Calculated properties

DFT-r2SCAN gives TaMo2 [I4/mmm] a resistivity times mean free path, ρλ (in the basal plane) of 8.751 10⁻¹⁶ Ω m² and a resistivity times mean free path, ρλ (along c) of 10.63 10⁻¹⁶ Ω m². DFT-PBEsol gives body-centered cubic Li (ε_biax = -0.75% in the (111) plane) a resistivity times mean free path, ρλ (in the basal plane) of 9.333 10⁻¹⁶ Ω m², a resistivity times mean free path, ρλ (along c) of 9.392 10⁻¹⁶ Ω m², an energy relative to the unstrained cell of 0.168 meV/atom and a mean in-plane stress, positive in tension of -0.213 GPa.